Al (Fm-3m), substitutional Cr on the Al site at the 1/2⟨110⟩ 60° dislocation, b = 1/2⟨110⟩, ξ ∥ ⟨110⟩, (111) glide plane, defect repeated periodically every 8.5 Å along the line | DFT (PBEsol) | shortest interatomic distance to Cr at the core 2.60 Å | Löwdin charge on Cr at the dislocation core 0.41 e | distance of the lowest-energy site from the dislocation core centre 2.9 Å | ΔV/V (Voronoi) of its most favorable site in the clean core -2.3 %
bimolecular gas-phase insertion step SiF2 + ScBr3 → Sc(SiBrF2)Br2 | ωB97X-D3(BJ) (remark: a species has a lower isomer; the bond is only partly broken in the product) | reaction entropy ΔS_r (298 K, 1 bar) -156.4 J/(mol K) | vibrational zero-point term in Δ_rH 5.8 kJ/mol